First-principles data

Crystal & Space group & System & Functional & E$_{surf}$ [J/m²] \\
\hline
CsNaO$_3$Pb & C2/c & (11$\bar{1}$) facet & r2SCAN+rVV10 & 0.65 \\
FeSi2 & Cmce & (110) surface, no spin & DFT (r2SCAN) & 1.91 \\